DFT results

Formula  Functional  Remark  Result
MeCp–O bond breaking, cyclo[C(CH<sub>3</sub>)(O)CHCHCHCH]* → (MeCp)* + O*, on Rh (100)  harmonic transition-state theory on rev-vdW-DF2  this method missed its lab check on barriers  log10 of the forward rate constant in s⁻¹ (200 °C) 6.8; log10 of the forward rate constant in s⁻¹ (300 °C) 8.0; log10 of the forward rate constant in s⁻¹ (400 °C) 8.8; log10 of the backward rate constant in s⁻¹ (300 °C, per site at unit coverages) -0.4
H atom transfer from adsorbed NiHCl to the Al-terminated Ni<sub>2</sub>Al<sub>3</sub>(10-11) surface, leaving NiCl*  harmonic transition-state theory on optB88-vdW//rev-vdW-DF2  the same calculation in rev-vdW-DF2 missed its lab check on barriers  log10 of the forward rate constant in s⁻¹ (200 °C) 9.8; log10 of the forward rate constant in s⁻¹ (300 °C) 10.4; log10 of the forward rate constant in s⁻¹ (400 °C) 10.9; log10 of the backward rate constant in s⁻¹ (300 °C, per site at unit coverages) 9.3
reaction MoBr<sub>4</sub>* + SiCl<sub>3</sub>* → MoBr<sub>3</sub>* + SiBrCl<sub>3</sub>* on Si-terminated hexagonal MoSi<sub>2</sub>(10-11)  harmonic transition-state theory on rev-vdW-DF2  this method missed its lab check on barriers; the surface itself rearranges  log10 of the forward rate constant in s⁻¹ (200 °C, per site at unit coverages) -6.4; log10 of the forward rate constant in s⁻¹ (300 °C, per site at unit coverages) -3.1; log10 of the forward rate constant in s⁻¹ (400 °C, per site at unit coverages) -0.7; log10 of the backward rate constant in s⁻¹ (300 °C, per site at unit coverages) 0.1
the reaction Al(CH3)2* → Al(CH3)* + CH3* on Co(0001)  harmonic transition-state theory on optB88-vdW//rev-vdW-DF2  the same calculation in rev-vdW-DF2 missed its lab check on barriers  log10 of the forward rate constant in s⁻¹ (200 °C) 11.7; log10 of the forward rate constant in s⁻¹ (300 °C) 11.8; log10 of the forward rate constant in s⁻¹ (400 °C) 11.9; log10 of the backward rate constant in s⁻¹ (300 °C, per site at unit coverages) 8.1